First-principles data

* Cd3HgZn2Te6 (Pm), neutral Te vacancy (next to 2 Cd, 1 Hg and 1 Zn), 24-atom cell, from the pure elements: r2SCAN meta-GGA formation energy 2.02 eV
* tetragonal AgAu₂Mn (I-4m2), Ag-site Ni, substitution level 1/9: DFT-LDA density of states within about 0.4 eV of the Fermi level 0.442 states/eV per atom, spin polarisation near the Fermi level -32.81 %, net spin moment of the cell 38.37 μB, largest spin moment on one atom 4.122 μB
* LaAt₃, At-site Se (2-fold site) in a sheet, substitution level 1/24: r2SCAN meta-GGA lattice constant a 4.505 Å, lattice constant b 10.40 Å, height between the outermost atoms 5.059 Å, mean distance from the doped site to its 2 nearest neighbours 2.838 Å, change in area per atom -0.995 %
* cubic Mo₃Ta (Fm-3m), (110)-oriented surface, 6.7 Å thick film: HSE06 hybrid DFT work function 4.74 eV
* orthorhombic Pt₁₂Nb₃Ta (Fmm2): N12 density of states within about 0.4 eV of the Fermi level 0.587 states/eV per atom
* orthorhombic Sc₃SeS₂ (Immm), (001)-oriented surface, 11.1 Å thick film: r2SCAN meta-GGA surface energy 1.25 J/m2
* monoclinic indium orthoniobate, In-site Se, substitution level 1/4: GGA-PBEsol net spin moment of the cell 1 μB
* tetragonal CrTa₂ (I4/mmm): MACE-MPA-0 (machine-learned potential) shear modulus (Hill average) 86.67 GPa, Young's modulus (Hill average) 232.6 GPa, elastic constant C11 407.4 GPa, elastic constant C12 178.8 GPa, elastic constant C13 165.8 GPa, elastic constant C33 370.7 GPa
* tetragonal V₅TiSb₂ (P-4m2), neutral H interstitial defect, periodic cell with 32 atoms: GGA-PBEsol density of states within about 0.4 eV of the Fermi level 1.014 states/eV per atom
* CuHfSc₂, (110)-cut slab, approximately 9 Å thick, indexed in the unit cell of the ordered structure: HISS work function 3.14 eV
* tetragonal Zn₃FeSc₄ (P4/mmm), (110)-oriented surface, 11.3 Å thick film: GGA-PBEsol surface energy 1.56 J/m2
* orthorhombic AlHf₃N (Cmcm), Al-site Co, substitution level 1/6: r2SCAN meta-GGA lattice constant a 3.304 Å, lattice constant b 11.31 Å, lattice constant c 8.796 Å, mean distance from the doped site to its 8 nearest neighbours 2.758 Å, change in volume per atom -1.134 %
* post-perovskite calcium iridate, (110)-oriented surface, 6.0 Å thick film: BLYP (remark: doubtful) largest spin moment on one atom 0.000 μB
* monoclinic Hg₄Si₃GeS₄ (Cm): r2SCAN meta-GGA formation energy -0.06 eV/atom
* rock salt stannous selenide, Sn-site Nb, x_Nb = 6.25%: PBEsol+DMFT largest lasting moment of a d shell in the paramagnet 2.769 μB, largest instantaneous moment of a d shell 2.980 μB
* Ni3Fe (P63/mmc): GGA-PBEsol net magnetic moment 1.15 μB/atom; vs measured: Ni3Fe (Cu3Au type, Pm-3m): saturation moment per atom = 1.2 μB (ordered, approximate)